DFT results

zinc-blende gallium arsenide, V(As)–Ga(As) center, net spin 0 μB at charge +1 and 1 μB at charge 0, in a metastable form at charge 0 by r2SCAN + one-dimensional multiphonon theory with HSE06 coupling (remark: from an extrapolated curve; other routes probably dominate; such values missed their lab check badly, and real capture can be far faster) => direct nonradiative multiphonon electron capture cross section at T = 300 K, initial charge state +1 5.9e-15 cm²
HZO (space group #7), V(O)–Y(Zr) center, on the O site with 1 Hf + 2 Zr neighbours at a mean 2.11 Å, net spin 1 μB at charge -2 and 0 μB at charge -3 by HISS + one-dimensional multiphonon theory with HSE06 coupling (remark: one charge is never the lowest (negative U); the pair isn't bound at some charges; such values missed their lab check badly, and real capture can be far faster) => direct nonradiative multiphonon electron capture cross section at T = 300 K, initial charge state -2 1.7e-18 cm²
IGZO (space group #10), V(Zn)–Sn(In) center, with its cations ordered, on the In site with 6 O neighbours at a mean 2.19 Å, net spin 1 μB at charge 0 and 0 μB at charge -1 by DD-r2SCAN + one-dimensional multiphonon theory with HSE06 coupling (remark: one charge is never the lowest (negative U); the carrier changes its orbital on the way; such values missed their lab check badly, and real capture can be far faster) => direct nonradiative multiphonon electron capture cross section at T = 300 K, initial charge state 0 1.9e-19 cm²
wurtzite aluminum nitride (space group #186), V(N)–B(Al) center, net spin 1 μB at charge -2 and 0 μB at charge -3, in a metastable form at charge -2 by DD-r2SCAN + one-dimensional multiphonon theory with HSE06 coupling (remark: it has rearranged away from the named sites; one charge is never the lowest (negative U); the same atoms are lower as another defect; such values missed their lab check badly, and real capture can be far faster) => direct nonradiative multiphonon electron capture cross section at T = 300 K, initial charge state -2 2.4e-19 cm²
cubic Y2O3 (space group Ia-3), Ge on Y's site, on the Y site with 6 O neighbours at a mean 2.28 Å, net spin 1 μB at charge -2 and 0 μB at charge -3 by r2SCAN + one-dimensional multiphonon theory with HSE06 coupling (remark: such values missed their lab check badly, and real capture can be far faster) => direct nonradiative multiphonon electron capture cross section at T = 300 K, initial charge state -2 4e-22 cm²
zinc-blende CdTe (space group F-43m), Ru on Cd's site, net spin 0 μB at charge +2 and 1 μB at charge +1 by HSE06 + one-dimensional multiphonon theory (remark: such values missed their lab check badly, and real capture can be far faster) => hole-capture cross section of the +1 charge state at 300 K, direct multiphonon process 4.2e-16 cm², hole-capture cross section of the +1 charge state at 150 K, direct multiphonon process 2e-16 cm², hole-capture cross section of the +1 charge state at 450 K, direct multiphonon process 5.4e-16 cm², nonradiative hole capture coefficient at 300 K, direct multiphonon emission, for a centre initially in charge state +1 5.6e-09 cm³/s, activation energy of the hole capture cross section near 300 K for charge state +1 0.02 eV
diamond-cubic germanium (space group #227), P(Ge)–P(Ge) center, net spin 1 μB at charge +1 and 0 μB at charge 0 by r2SCAN + one-dimensional multiphonon theory with HSE06 coupling (remark: the pair isn't bound at some charges; from an extrapolated curve; other routes probably dominate; depends on where the coupling is taken; such values missed their lab check badly, and real capture can be far faster) => hole-capture cross section of the 0 charge state at 300 K, direct multiphonon process 5.9e-21 cm²
B1 magnesium oxide, Ag(Mg) center, net spin 1 μB at charge 0 and 0 μB at charge -1 by HISS + one-dimensional multiphonon theory with HSE06 coupling (remark: from an extrapolated curve; other routes probably dominate; depends on where the coupling is taken; such values missed their lab check badly, and real capture can be far faster) => hole-capture cross section of the -1 charge state at 300 K, direct multiphonon process 4.2e-23 cm²
monoclinic hafnium oxide (space group #14), V(O)–Y(Hf) center, on the O site with 3 Hf neighbours at a mean 2.08 Å, net spin 0 μB at charge -1 and 1 μB at charge -2 by DD-r2SCAN + one-dimensional multiphonon theory with HSE06 coupling (remark: the pair isn't bound at some charges; from an extrapolated curve; such values missed their lab check badly, and real capture can be far faster) => direct nonradiative multiphonon electron capture cross section at T = 300 K, initial charge state -1 6.9e-17 cm²
wurtzite ZnO (space group P63mc), Bi on Zn's site, net spin 0 μB at charge +3 and 1 μB at charge +2 by HISS + one-dimensional multiphonon theory with HSE06 coupling (remark: one vibration describes it poorly; other routes probably dominate; the repulsion is overstated; such values missed their lab check badly, and real capture can be far faster) => hole-capture cross section of the +2 charge state at 300 K, direct multiphonon process 1.1e-24 cm²
silicon-I, Se(Si)–Pt(Si) center, net spin 0 μB at charge +2 and 1 μB at charge +1 by HSE06 + one-dimensional multiphonon theory (remark: such values missed their lab check badly, and real capture can be far faster) => hole-capture cross section of the +1 charge state at 300 K, direct multiphonon process 1.4e-16 cm², hole-capture cross section of the +1 charge state at 150 K, direct multiphonon process 2.4e-17 cm², hole-capture cross section of the +1 charge state at 450 K, direct multiphonon process 2.8e-16 cm², nonradiative hole capture coefficient at 300 K, direct multiphonon emission, for a centre initially in charge state +1 2.1e-09 cm³/s, activation energy of the hole capture cross section near 300 K for charge state +1 0.05 eV
α-quartz silica, V(O)–F(O) center, net spin 1 μB at charge 0 and 0 μB at charge -1, in a metastable form at charge 0 by HSE06 + one-dimensional multiphonon theory (remark: it has rearranged away from the named sites; one vibration describes it poorly; near or past the s-wave limit, so it only shows fast capture; such values missed their lab check badly, and real capture can be far faster) => direct nonradiative multiphonon electron capture cross section at T = 300 K, initial charge state 0 2.5e-13 cm², direct nonradiative multiphonon electron capture cross section at T = 150 K, initial charge state 0 3.5e-13 cm², direct nonradiative multiphonon electron capture cross section at T = 450 K, initial charge state 0 2e-13 cm², direct multiphonon rate coefficient for electron capture at T = 300 K into the defect with initial charge q = 0 4.2e-06 cm³/s, thermal activation energy of σn near 300 K, electron capture at q = 0 -0.01 eV